When Au$_5$YS$_4$ (space group #2) is calculated with DFT-r2SCAN, the theoretical band gap is 0.7 eV.

When MnCo2In (space group Fm-3m) is calculated with PET-OMat-S (machine-learned potential), the longitudinal speed of sound in a polycrystal is 4.993 km/s, the transverse speed of sound in a polycrystal is 2.613 km/s and the elastic Debye temperature is 367.3 K.

We ran MACE-MPA-0 (machine-learned potential) on Y$_4$Au$_4$SiGe$_3$ (space group #8) ((010) plane strained biaxially by +2.4%, remaining dimensions unchanged) and found that its energy relative to the unstrained cell is 14.35 meV/atom and its mean in-plane stress, positive in tension is 4.336 GPa.

We ran HLE16 on In$_4$AlP$_5$ (space group #119) and found that its mean electron effective mass is 0.13 m_e.

We ran DFT-r2SCAN on Pd$_2$SbTe$_3$ (space group #164) and found that its volume is 25 Å³/atom.

When InSbSe$_2$ (space group #12) is calculated with SCAN+rVV10 (remark: doubtful: it includes the strain energy of another functional's geometry), the formation energy is -0.4 eV/atom.

We ran PET-OMat-S (machine-learned potential) on VPdPt (space group Pmmn) and found that its volume is 15 Å³/atom.

We ran EAM (force field) on Pt$_3$Ag$_5$ (space group #123) and found that its elastic Debye temperature is 219.9 K.

We ran DFT-PBEsol on Ti$_8$Ge (space group #139) and found that its volume is 16 Å³/atom.

When Mn$_8$Ge (space group #139) (-0.8% (001) biaxial strain) is calculated with HSEsol, the theoretical band gap is 0.0 eV.

When Pb4Ga4GeS12 (space group P-421c) (+3.6% biaxial strain in the (001) plane) is calculated with DFT-HSE06 (remark: without LO-TO splitting), the highest zone-center phonon frequency is 391 cm-1.

We ran r2SCAN+SOC on Zr$_2$WGe$_2$ (space group #127) and found that its formation energy is -0.6 eV/atom.

When Ni$_7$Sn (space group #187) (-1.2% (0001) biaxial strain) is calculated with SCAN+rVV10, the theoretical band gap is 0.0 eV.

We ran DFT-PBEsol on LaCu2BiO2Te2 (space group Cmm2) (Cmm2 order) (remark: doubtful: it relaxed to a cell whose proportions differ from the given one's by over 8%) and found that its formation energy is -1.3 eV/atom.

When Ba$_3$SiS$_4$O (space group #160) (at 1 GPa) is calculated with DD-PBE0, the theoretical smallest direct gap is 4.504 eV.

When CdZrN$_2$ (space group #156) is calculated with DFT-HSE06, the bulk modulus is 178 GPa.

We ran mBEEF on FeCo$_3$Pt (space group #11) and found that its density of states within about 0.2 eV of the Fermi level is 0.689 states/eV per atom, its spin polarisation near the Fermi level is -54.67 % and its largest spin moment on one atom is 3.054 μB.

We ran MACE-MPA-0 (machine-learned potential) on HfRhGa (space group #189) and found that its shear modulus (Hill average) is 57.49 GPa, its Young's modulus (Hill average) is 153.6 GPa, its elastic constant C11 is 260.7 GPa, its elastic constant C12 is 142.8 GPa, its elastic constant C13 is 130.1 GPa and its elastic constant C33 is 152.9 GPa.

We ran MS-PBEl on CaYCu$_4$ (space group #216) and found that its theoretical band gap is 0.0 eV.

We ran DFT-PBEsol on rutile GeO$_2$ (space group #136) and found that its theoretical band gap is 1.6 eV. Experimentally, GeO2 (P42/mnm) has a band gap of 4.68 eV (rutile).

We ran DFT-r2SCAN on TiTaNbMo$_6$ (space group #149) and found that its volume is 16 Å³/atom.

When In$_2$SeS (space group #11) is calculated with DFT-r2SCAN, the hole mass (harmonic mean over directions) is 0.287 m_e.

We ran DFT-PBEsol on MgScSi$_6$ (space group #123) and found that its formation energy is -0.1 eV/atom.

When ScTi$_2$Cr$_3$ (space group #123) is calculated with DFT-PBEsol (remark: not the ground state), the net magnetic moment is 0.8 μB/atom.